First-principles data

Calculations on the nickel interstitial in α-gallium(III) nitride (charge 0, atom: N with 4 Ga at 1.87 to 1.96 Å, 3.5 Å from the defect) with DFT (r2SCAN) yield a ground-state partial charge on nitrogen from Bader analysis of -1.60 e and a defect-induced change in the Bader charge on nitrogen of 0.01 e.
Calculations on an N atom (in C8H24N4Ta; bonded to 2 C and Ta, and to Hf of the surface; one of 2 alike) of the adsorbed product of the step Ta(NMe2)5 → Ta(NMe2)4* + NMe2* on bare m-HfO₂(1̄11) surface (adsorbate coverage of 0.76 per nm²) with r2SCAN on r2SCAN+rVV10 geometries (remark: the product may have lower forms) yield a Bader effective charge of nitrogen in the ground state of -1.31 e, a net Bader charge of the core-ionized nitrogen atom, core-hole charge included of -1.22 e, a Bader electrons gained by the adsorbate upon core-hole creation (overestimates the charge transfer) of 0.21 and an initial-state ΔBE(N 1s) range across like atoms (max − min) of 0.18 eV.